crystal, system, functional, remark, result
solid Ti(C13H28N3)(C5H5)2 (C13H28N3 has SMILES CC(C)N=C([N-]C(C)C)N(C(C)C)C(C)C), "molecular crystal, space group P21/c, 4 formula units per primitive cell", rev-vdW-DF2, this method missed its lab check on differences between like compounds; this functional's sublimation energies depend on the pseudopotentials, static sublimation energy (no vibrations) 144.5 kJ/mol; sublimation enthalpy at 298 K (estimated as the static energy minus 2RT) 139.6 kJ/mol; energy to separate the crystal into unrelaxed molecules 148.6 kJ/mol; energy change of a free molecule on relaxing from its shape in the crystal -4.1 kJ/mol
ZrF(OH)⁻ formation through loss of neutral OH in DEA to gaseous ZrF(OH)2, -, ωB97M-V//ωB97X-D3(BJ), not checked against measurements, thermochemical threshold energy at 0 K 4.88 eV
(0001) surface of ruthenium carrying 1.0 Cl per nm² on the terrace, "etch step *RuOCl + *Cl → RuOCl2(g) (the Ru is an adatom, and takes Cl from the terrace), lateral cell area of 1.01 nm²", r2SCAN+rVV10, not checked against measurements, "reaction energy (to the adsorbed products, before desorption) 0.92 eV"
the second intermediate in the aqueous cleavage of the Si-Si bond of SiH2(OH)-SiF3 (a cluster model of silicon) by water, "3 further explicit waters, in pure water, associative path; at this point: adduct", ωB97M-V/SMD//B3LYP-D4, -, Si-Si Wiberg bond order (bond to the leaving group) 0.66; intrinsic atomic orbital charge on the central Si 1.04 e; intrinsic atomic orbital charge on the leaving Si 1.37 e